DFT results

monoclinic HfO2, Ba_{Hf}-Zr_{Hf} complex, charge -1, spin 1/2, about C1 symmetry, nucleus: Ba with 8 O at 2.38 to 3.28 Å, part of the defect, 4.43 Å from the atom with the most spin / HSE06 (remark: this charge is never the stable one; the isotropic part lacks core polarization) / principal ¹³⁷Ba hyperfine value (smallest in size) 59.8 MHz / principal ¹³⁷Ba hyperfine value (middle in size) 60.2 MHz / principal ¹³⁷Ba hyperfine value (largest in size) 145 MHz